Computed values

r2SCAN+rVV10 gives the reaction O-H* + O-Co(iPr-amd)* → (O)2Co* + HiPr-amd (later ligand exchange; following O-H* + Co(iPr-amd)2 → O-Co(iPr-amd)* + HiPr-amd; the grafted Co is bonded to one O of the surface; iPr-amd = N,N'-diisopropylacetamidinato) on amorphous SiO2 with 4.1 OH per nm² (1.45 nm² cell) (remark: may be largely strain; one patch of a glass that a learned potential made; the reference surface isn't in its lowest form) a bond distance of the new Co-O bond in the product state of 1.78 angstrom.